Computed values

MS-B86bl gives In3Al2B3P8 in P222 (+2% biaxial strain in the (010) plane, other dimensions held) an electron effective mass m* of 0.29 m_e. SCAN gives the strontium zirconium oxide Sr4Zr3O10 in I4/mmm (+1% uniaxial strain along [100]) an electron effective mass m* of 0.54 m_e. DFT-PBEsol predicts that Ir4Sb4TeS3 in R3 (on the lattice of Ir4Bi4TeS3) has an electron effective mass m* of 0.53 m_e. DFT (LDA) predicts that CO2 in Pnma has an electron effective mass m* of 1.07 m_e.